First-principles data

At the DFT (PBEsol) level, Ge1 N8 Si5 (R3̄m) (at a pressure of 12 GPa) shows a cell parameter a of 5.473 Å, a cell length c of 13.47 Å, a ρ_calc of 4.634 g/cm3, an average nearest-neighbor distance of 1.798 Å, a d_min(Ge–first shell) of 1.935 Å and a largest Ge–ligand distance in the first coordination shell of 1.935 Å. According to DFT (PBE), Ce1 La1 Ni1 O4 (I4mm) (remark: doubtful) has a cell parameter a of 3.745 Å, a cell length c of 13.13 Å, a ρ_calc of 7.246 g/cm3, an average nearest-neighbor distance of 2.092 Å, a d_min(O–first shell) of 1.872 Å and a largest O–ligand distance in the first coordination shell of 2.400 Å. According to DFT (PBEsol), Ge1 O8 Si3 (C2) (-2.4% strain applied along the [100] axis) has a cell parameter a of 6.909 Å, a unit-cell parameter b of 7.094 Å, a cell length c of 6.971 Å, a ρ_calc of 2.769 g/cm3, an average nearest-neighbor distance of 1.645 Å and a d_min(O–first shell) of 1.630 Å. At the DFT (r2SCAN) level, Ge1 Sb2 Se1 Te3 (Imm2) shows a cell parameter a of 5.940 Å, a unit-cell parameter b of 6.073 Å, a cell length c of 12.34 Å, a ρ_calc of 5.803 g/cm3, an average nearest-neighbor distance of 2.773 Å and a d_min(Se–first shell) of 2.430 Å. According to DFT (LDA), tetragonal thallium monosulfide (I4/mcm) has a cell parameter a of 7.582 Å, a cell length c of 6.736 Å, a ρ_calc of 8.111 g/cm3 and an average nearest-neighbor distance of 2.728 Å. When TlS (I4/mcm) is measured, a = 7.79, c = 6.8 Å (TlSe type (B37), tetragonal, X-ray diffraction) and the density is 7.62 g/cm³ (tetragonal). At the DFT (PBE) level, Ag1 Al1 Cu2 (F4̄3m) shows a cell parameter a of 6.093 Å, a ρ_calc of 7.691 g/cm3 and an average nearest-neighbor distance of 2.638 Å. According to rev-vdW-DF2, Cd1 S2 Sn1 (P4mm) has a cell parameter a of 5.030 Å, a cell length c of 3.855 Å, a ρ_calc of 5.026 g/cm3, an average nearest-neighbor distance of 2.645 Å, a d_min(Cd–first shell) of 2.586 Å and a largest Cd–ligand distance in the first coordination shell of 2.586 Å. At the DFT (PBE) level, K5 Li1 Se3 (P6̄2m) (at a pressure of 2 GPa) shows a cell parameter a of 8.519 Å, a cell length c of 4.541 Å, a ρ_calc of 2.556 g/cm3, an average nearest-neighbor distance of 2.886 Å, a d_min(Se–first shell) of 2.466 Å and a largest Se–ligand distance in the first coordination shell of 2.466 Å.